DFT results

Crystal	Symmetry	System	Method	Remark	Result	expt.
(112̄0)-oriented rhombohedral ordered Hf₀.₂₅Zr₀.₂₅Ti₀.₅N surface	R3̄m	6.2 Å film	PET-OMat-S (machine-learned potential)	-	surface energy 2.44 J/m²	-
Fe4CoGa	P4/mmm	(110) surface, 8.1 Å film	HSE06	-	calculated band gap 0.00 eV	-
orthorhombic TaNi₂Te₂	Pnma	atomically thin sheet, 1 layer	HSE06+D3(BJ)	-	calculated band gap 0.00 eV	-
(110)-oriented tetragonal AgCu₃ surface	P4/mmm	5.7 Å film	PBEsol	-	surface energy 1.50 J/m²	-
trigonal TiMo₂RuN₄	P3̄m1	boron atom occupying a nitrogen lattice site (BN) (next to 3 Mo and 3 Ru), 1 in 16	PBEsol	-	density of states within about 0.4 eV of the Fermi level 0.558 states/eV per atom	-
CuInSe2	I-42m	-	WC	-	calculated band gap 1.16 eV	CuInSe2 (chalcopyrite, I-42d): band gap 1.02 eV (approximate)
In4AlP3Sb2	I-4m2	-	PET-OMat-S (machine-learned potential)	without LO-TO splitting	top optical phonon 323 cm⁻¹	-
TiNi2Ga	P4/mmm	neutral Ti vacancy, 32-atom cell, from the pure elements	vdW-DF2	doubtful: it includes the strain energy of another functional's geometry	defect formation energy 1.15 eV	-
L12 Ni₃Ge	-	cadmium atom occupying a germanium lattice site (CdGe), 1 in 8	MACE-MPA-0 (machine-learned potential)	-	substitution energy 1.64 eV	-
(001)-oriented orthorhombic YbBr₂ surface	Pbcn	10.8 Å film	HSE12s	doubtful: it includes the strain energy of another functional's geometry	surface energy 0.26 J/m²	-
hexagonal Y₃IrNi₂Al₃	P6̄2m	-	BLYP	-	density of states within about 0.2 eV of the Fermi level 0.793 states/eV per atom	-
(100)-oriented zircon-type BiVO₄ surface	-	3.7 Å film	LDA	-	electron affinity 4.36 eV	-
ScZrZn2	-	(010) film, about 14 Å thick ({110} on the underlying cubic axes), with Lu for the outermost Sc	PBEsol	-	density of states within about 0.2 eV of the Fermi level 0.837 states/eV per atom	-
(110)-oriented cubic SrTl surface	Pm3̄m	17.0 Å film	r2SCAN+D3(BJ)	-	surface energy 0.68 J/m²	-
Sr3PdCu	-	(010) film, about 8 Å thick (on the ordered crystal's own axes)	HSE06	doubtful: this k-mesh is coarse for a metal	work function 2.63 eV	-
orthorhombic TaRhP	Pnma	-	r2SCAN+SOC	-	calculated band gap 0.00 eV	band gap 0 eV (C37 (Co2Si type), a metal, no gap)
monoclinic Y₅ScN₆	C2/m	silicon atom occupying a nitrogen lattice site (SiN) (site 2 of 2), 1 in 24	HSE06	-	calculated widest gap near the Fermi level 0.332 eV; calculated gap between filled and empty levels 0.332 eV; net spin moment of the cell 1 μB; largest spin moment on one atom 0.355 μB	-
monoclinic Al₂S₃	C2/m	neutral antisite aluminum on the sulfur sublattice (AlS) (site 3 of 3), 60-atom cell, Al-rich	LDA	doubtful: it includes the strain energy of another functional's geometry	defect formation energy 2.04 eV	-
tetragonal YPd₂Zn₄	P4₂/mnm	-	PBEsol	-	lowest optical phonon at the zone centre (negative if imaginary) 44.23 cm⁻¹	-
monoclinic ordered Hf₀.₇₅Ti₀.₂₅S₁.₇₅Se₀.₂₅	Cm	neutral antisite selenium on the sulfur sublattice (SeS) (site 3 of 7), 36-atom cell, from the pure elements	HSE06+D3(BJ)	doubtful: it includes the strain energy of another functional's geometry	defect formation energy 0.50 eV	-
orthorhombic ordered Ba₁.₅Sr₀.₅Sb₂O₇	Amm2	-	MACE-MPA-0 (machine-learned potential)	-	shear modulus (Hill average) 42.76 GPa; Young's modulus (Hill average) 112.6 GPa; highest zone-centre vibration of the computed cell 712.0 cm⁻¹; Poisson's ratio (Hill average) 0.316; longitudinal speed of sound in a polycrystal 5.207 km/s; transverse speed of sound in a polycrystal 2.699 km/s	-
tetragonal NaMnBi	P4/nmm	neutral interstitial hydrogen (Hᵢ), 24-atom cell, from the pure elements	r2SCAN	doubtful: it includes the strain energy of another functional's geometry	defect formation energy 0.88 eV	-
rhombohedral V₃Mn₄Si	R3̄m	arsenic atom occupying a silicon lattice site (As_Si), 1 in 4	r2SCAN	doubtful	substitution energy 1.13 eV	-
tetragonal FePt₂	I4/mmm	-	LDA	-	net moment 1.17 μB per atom	-